the study of doping limits (r2SCAN, against HSE06's band edges) gives lanthanum copper oxytelluride [P4/nmm] a n-type doping limit below the conduction-band bottom of 1.80 eV and a p-type doping limit above the valence-band top of -0.80 eV.
the study of doping limits (r2SCAN+rVV10, against HSE06's band edges) predicts that CdGa4As4S [R3m] has a n-type doping limit below the conduction-band bottom of -0.08 eV and a p-type doping limit above the valence-band top of -0.23 eV.
the study of doping limits (r2SCAN, against HSE06's band edges) gives Si2(CN2)N2 [Aea2] a n-type doping limit below the conduction-band bottom of 0.87 eV and a p-type doping limit above the valence-band top of -0.32 eV.
the study of doping limits (r2SCAN+rVV10, against HSE06's band edges) predicts that Sr2AlO3Br [P4/nmm] has a n-type doping limit below the conduction-band bottom of 1.41 eV.
the study of doping limits (r2SCAN, against HSE06's band edges) gives Ca3C3Cl2 [Cmcm] a n-type doping limit below the conduction-band bottom of -0.65 eV and a p-type doping limit above the valence-band top of 0.31 eV.
the study of doping limits (r2SCAN, against HSE06's band edges) predicts that the silver magnesium gallium telluride AgMg2GaTe4 [I-42m] has a n-type doping limit below the conduction-band bottom of 0.70 eV and a p-type doping limit above the valence-band top of 0.44 eV.
the study of doping limits (r2SCAN, against HSE06's band edges) gives ordered AgAlSe1.5S0.5 [C2] a n-type doping limit below the conduction-band bottom of 0.88 eV and a p-type doping limit above the valence-band top of -0.04 eV.
the study of doping limits (r2SCAN, against HSE06's band edges) gives Cu2ZnSnS4 [I-4] a n-type doping limit below the conduction-band bottom of 0.46 eV and a p-type doping limit above the valence-band top of 0.21 eV.
the study of doping limits (r2SCAN, against HSE06's band edges) predicts that BeCdGe2P4 [I-4] has a n-type doping limit below the conduction-band bottom of 0.16 eV and a p-type doping limit above the valence-band top of 0.25 eV.
the study of doping limits (r2SCAN, against HSE06's band edges) predicts that the copper cadmium aluminum telluride CuCdAlTe3 [Cm] has a n-type doping limit below the conduction-band bottom of 0.687 eV and a p-type doping limit above the valence-band top of -0.06 eV.
the study of doping limits (r2SCAN, against HSE06's band edges) predicts that Cu2BeGeTe4 [I-4] has a n-type doping limit below the conduction-band bottom of 0.20 eV and a p-type doping limit above the valence-band top of -0.15 eV.
the study of doping limits (r2SCAN+rVV10, against HSE06's band edges) gives the mercury cadmium telluride HgCd2Te3 [Cc] a n-type doping limit below the conduction-band bottom of -0.16 eV and a p-type doping limit above the valence-band top of -0.24 eV.
the study of doping limits (r2SCAN, against HSE06's band edges) predicts that ZnGe2O5 [Cmcm] has a n-type doping limit below the conduction-band bottom of -0.06 eV and a p-type doping limit above the valence-band top of 1.57 eV.
the study of doping limits (r2SCAN, against HSE06's band edges) predicts that Cs2Ti4O9 [C2/m] has a n-type doping limit below the conduction-band bottom of 0.10 eV.
the study of doping limits (r2SCAN+rVV10, against HSE06's band edges) gives ordered Mg0.25Hg0.75Se [P-43m] a n-type doping limit below the conduction-band bottom of -0.57 eV, a p-type doping limit above the valence-band top of 0.07 eV and a lower doping limit of -0.57 eV.
the study of doping limits (r2SCAN, against HSE06's band edges) gives Mg4SiS6 [Cc] a n-type doping limit below the conduction-band bottom of 0.802 eV.